hybrid DFT (HSE06) gives a neutral Si-on-Ag antisite in BaAgSi [Immm] (24-atom cell) a mean density of states in a window of roughly ±0.4 eV centred on E<sub>F</sub> of 0.475 states/eV per atom.

DFT (r2SCAN) gives the neutral point defect V<sub>Ni</sub> (6-fold site) in Ga<sub>2</sub>Ni<sub>3</sub>La<sub>2</sub> [P2<sub>1</sub>/m] (supercell size: 28 atoms) a mean density of states in a window of roughly ±0.4 eV centred on E<sub>F</sub> of 0.623 states/eV per atom.

DFT (r2SCAN) gives Ga<sub>2</sub>IrBa [P6<sub>3</sub>/mmc] a mean density of states in a window of roughly ±0.4 eV centred on E<sub>F</sub> of 0.639 states/eV per atom.

hybrid DFT (HSE06) predicts that the neutral point defect H<sub>i</sub> in In<sub>3</sub>Au<sub>5</sub> [Cmcm] (supercell size: 32 atoms) has a mean density of states in a window of roughly ±0.4 eV centred on E<sub>F</sub> of 0.280 states/eV per atom.

hybrid DFT (HSE06) gives SrCaPt2Al6 [Amm2] a mean density of states in a window of roughly ±0.4 eV centred on E<sub>F</sub> of 0.372 states/eV per atom, a VRH shear modulus G of 36.67 GPa, an aggregate Young's modulus Y (VRH) of 95.64 GPa, a largest normal-mode wavenumber at the simulation cell's Brillouin-zone center of 336.4 cm-1, an excess enthalpy over a mechanical mixture of I4mm SrPtAl<sub>3</sub> and I4mm CaPtAl<sub>3</sub> of 1.998 meV/atom and a Poisson's ratio (Voigt–Reuss–Hill average) of 0.304.

DFT (r2SCAN) gives Cr substituting for Ta in TaAu4 [C2/m] (1 in 6) a mean density of states in a window of roughly ±0.4 eV centred on E<sub>F</sub> of 0.523 states/eV per atom, a spin polarisation of the electronic states near the Fermi level of 5.61 %, a total spin magnetic moment of the cell of 4.557 Bohr magnetons and a maximum local spin moment of 3.957 Bohr magnetons.

HSE12s gives D019 Ti3Sn [P63/mmc] a mean density of states in a window of roughly ±0.4 eV centred on E<sub>F</sub> of 0.835 states/eV per atom.

DFT-LDA gives Sb substituting for Se (site 2 of 4) in 6R-TaSe2 [R3m] (1 in 16) a mean density of states in a window of roughly ±0.4 eV centred on E<sub>F</sub> of 0.588 states/eV per atom.

DFT (PBEsol) gives the point defect Ga<sub>Al</sub> (site 1 of 2) in Al<sub>2</sub>Rh<sub>4</sub>FeMg [P4/mmm] (substitution level 1/8) a mean density of states in a window of roughly ±0.4 eV centred on E<sub>F</sub> of 0.331 states/eV per atom, a spin polarisation of the electronic states near the Fermi level of -6.18 %, a total spin magnetic moment of the cell of 17.25 Bohr magnetons and a maximum local spin moment of 3.197 Bohr magnetons.

DFT (r2SCAN) predicts that NiPtIr<sub>2</sub>La<sub>6</sub> [R3] has a mean density of states in a window of roughly ±0.4 eV centred on E<sub>F</sub> of 0.733 states/eV per atom.

hybrid DFT (HSE06) gives the neutral point defect V<sub>Sb</sub> (10-fold site) in Hf<sub>5</sub>Sb<sub>3</sub> [Fmmm] (supercell size: 32 atoms) a mean density of states in a window of roughly ±0.4 eV centred on E<sub>F</sub> of 0.486 states/eV per atom.

DFT-LDA predicts that the neutral point defect V<sub>Ga</sub> (site 1 of 3) in Ga<sub>4</sub>Ni<sub>3</sub>CoY<sub>2</sub> [P-4m2] (supercell size: 30 atoms) has a mean density of states in a window of roughly ±0.4 eV centred on E<sub>F</sub> of 0.689 states/eV per atom.

DFT (PBEsol) gives Hf substituting for Ti (site 2 of 2) in Ti2AgAl3 [P3m1] (1 in 8) a mean density of states in a window of roughly ±0.4 eV centred on E<sub>F</sub> of 0.698 states/eV per atom.

DFT (r2SCAN) predicts that the neutral point defect V<sub>Mn</sub> in MnCr<sub>5</sub>Si<sub>2</sub> [P-4m2] (supercell size: 32 atoms) has a mean density of states in a window of roughly ±0.4 eV centred on E<sub>F</sub> of 0.724 states/eV per atom.

r²SCAN+rVV10 gives BiSn<sub>2</sub>AuNi<sub>3</sub> [P1] a mean density of states in a window of roughly ±0.4 eV centred on E<sub>F</sub> of 0.491 states/eV per atom.

DFT (r2SCAN) gives the neutral point defect V<sub>Sr</sub> in IrSrGe<sub>3</sub> [I4mm] (supercell size: 25 atoms) a mean density of states in a window of roughly ±0.4 eV centred on E<sub>F</sub> of 0.426 states/eV per atom.

DFT-LDA predicts that the neutral point defect Ag<sub>Ge</sub> in Ag<sub>2</sub>GeTe<sub>3</sub> [Cm] (supercell size: 30 atoms) has a mean density of states in a window of roughly ±0.4 eV centred on E<sub>F</sub> of 0.390 states/eV per atom.

DFT (r2SCAN) predicts that ordered SrZn<sub>2</sub>Sn<sub>0.5</sub>Si<sub>1.5</sub> [P-4m2] has a mean density of states in a window of roughly ±0.4 eV centred on E<sub>F</sub> of 0.159 states/eV per atom.

hybrid DFT (HSE06) predicts that a neutral Zn vacancy in RhCoZnAl [F-43m] (32-atom cell) has a mean density of states in a window of roughly ±0.4 eV centred on E<sub>F</sub> of 0.337 states/eV per atom.

TM predicts that the point defect Sb<sub>Ni</sub> in nickel [Fm-3m] (substitution level 1/27) has a mean density of states in a window of roughly ±0.4 eV centred on E<sub>F</sub> of 1.329 states/eV per atom, a spin polarisation of the electronic states near the Fermi level of -63.06 % and a maximum local spin moment of 0.678 Bohr magnetons.

DFT (PBEsol) gives the point defect Co<sub>Pd</sub> (site 1 of 2) in TiAl3-type InPd<sub>3</sub> (substitution level 1/24) a mean density of states in a window of roughly ±0.4 eV centred on E<sub>F</sub> of 0.597 states/eV per atom, a spin polarisation of the electronic states near the Fermi level of -19.90 %, a total spin magnetic moment of the cell of 2.206 Bohr magnetons and a maximum local spin moment of 1.921 Bohr magnetons.

hybrid DFT (HSE06) gives ZrNbFe2As2 [Pmn21] a mean density of states in a window of roughly ±0.4 eV centred on E<sub>F</sub> of 0.442 states/eV per atom.

DFT (PBEsol) predicts that ordered W<sub>0.75</sub>Mo<sub>0.25</sub> [I4/mmm] has a mean density of states in a window of roughly ±0.4 eV centred on E<sub>F</sub> of 0.530 states/eV per atom.

DFT (r2SCAN) predicts that MnCrNb<sub>2</sub> [Fm-3m] has a mean density of states in a window of roughly ±0.4 eV centred on E<sub>F</sub> of 0.756 states/eV per atom.